First-principles data

According to r²SCAN+rVV10, the etch step F2(g) → F (on 1 Cu) + F (on 3 Cu), with the surface's Cu-Cu and Cu-Cu formed, and Cu-Cu and Cu-Cu parted (F2 breaking its F-F bond) on unpassivated Cu<sub>2</sub>O(111) surface (1.24 nm² cell) (remark: the surface is metastable, as it has a lower form) has a highest occupied level of the slab (before the step, relative to vacuum) of -5.20 eV and a lowest unoccupied level of the slab (before the step, relative to vacuum) of -4.31 eV.